DFT results

Q: What does SG4 give for the (11-20) surface of MgSn2As2 (R-3m) (6.1 Å film)?
A: The electron affinity is 3.79 eV.

Q: What does LDA give for an isolated sheet of rhombohedral lead zinc telluride PbZnTe2 (R3m, #160) (2 monolayers) (remark: doubtful)?
A: The electron affinity is 4.69 eV.

Q: What does HSE06 give for the (010) surface of Cs2NaVO4 (P21/m) (12.3 Å film)?
A: The electron affinity is 0.97 eV.

Q: What does r2SCAN give for the (11-20) surface of In3AlAs4 (P3m1) (8.4 Å film)?
A: The electron affinity is 3.83 eV.

Task: estimate the PBEsol result for a (110) film of Cd2ZnSe3 (about 8 Å thick ({21-30} on the underlying hexagonal axes), with S for the outermost Se).
Answer: electron affinity 4.17 eV

Q: What does r2SCAN give for a (010)-oriented surface of lapieite (NiCuSbS3) (slab thickness = 3.7 Å)?
A: The electron affinity is 5.11 eV.

Task: estimate the PBEsol result for the (100) surface of Cs2TeCl4Br2 (I4/mmm) (15.1 Å film).
Answer: electron affinity 4.00 eV

Task: estimate the PBEsol result for cubic cesium lithium iron chloride Cs2LiFeCl6(110) (Fm-3m, #225) (slab thickness = 7.1 Å) (remark: not the ground state).
Answer: electron affinity 5.47 eV

Task: estimate the optB88-vdW result for a (100) surface slab of sodium indium bromide Na4InBr5 (t_film ≈ 14 Å, surface ∥ parent {310}_cubic, outermost Na → K).
Answer: electron affinity 1.71 eV

Task: estimate the HSE06 result for monoclinic barium molybdenum oxide Ba3MoO6(010) (C2/m, #12) (slab thickness = 12.1 Å) (remark: doubtful: the cells may differ in a second way, such as a distortion that only some of them made, so their differences needn't come from the stated change).
Answer: electron affinity 1.63 eV

Task: estimate the HISS result for the (11-20) surface of YTlSSe (P63mc) (8.0 Å film).
Answer: electron affinity 2.24 eV

Task: estimate the r2SCAN result for monoclinic strontium tantalum nitride Sr2TaN3(001) (C2/c, #15) (slab thickness = 6.2 Å).
Answer: electron affinity 2.03 eV

Task: estimate the r2SCAN+D4 result for the (100) surface of Al5P2As3 (C2) (4.4 Å film).
Answer: electron affinity 4.71 eV

Q: What does WC give for orthorhombic TlCO2H(001) (Pnna, #52) (slab thickness = 8.7 Å)?
A: The electron affinity is 3.00 eV.

Q: What does HSE12s give for orthorhombic VK2Cl3F(010) (Immm, #71) (slab thickness = 7.3 Å) (remark: not the ground state)?
A: The electron affinity is 1.36 eV.

Task: estimate the HISS result for the (110) surface of Rb2NaRhF6 (Fm-3m) (12.0 Å film).
Answer: electron affinity 2.28 eV

Q: What does HSE06 give for a sheet of CdZn2Se3?
A: The electron affinity is 3.44 eV.

Task: estimate the vdW-DF3-opt2 result for orthorhombic Ag2GeSSe2(100) (Cmc21, #36) (slab thickness = 12.1 Å).
Answer: electron affinity 4.85 eV

Q: What does HSE06+D3 give for a sheet of CaMgSbI (R-3m) (1 layer)?
A: The electron affinity is 3.48 eV.

Task: estimate the HSE06 result for monoclinic ordered Mg0.5Cd0.5S0.5Se0.5(010) (Cm, #8) (slab thickness = 4.2 Å).
Answer: electron affinity 3.21 eV

Q: What does r2SCAN+rVV10 give for cubic barium fluoride(110) (Fm-3m, #225) (slab thickness = 6.5 Å)?
A: The electron affinity is 0.43 eV.

Q: What does TM give for orthorhombic ordered Mg0.5Hg0.5S(010) (Pna21, #33) (slab thickness = 8.1 Å)?
A: The electron affinity is 4.03 eV.

Task: estimate the r2SCAN+D3(BJ) result for rhombohedral potassium rhodium selenide KRhSe2(11-20) (R3m, #160) (slab thickness = 7.7 Å).
Answer: electron affinity 3.23 eV

Q: What does PBEsol give for the (001) surface of K2NiF4 (I4/mmm) (6.5 Å film) (remark: not the ground state)?
A: The electron affinity is 3.16 eV.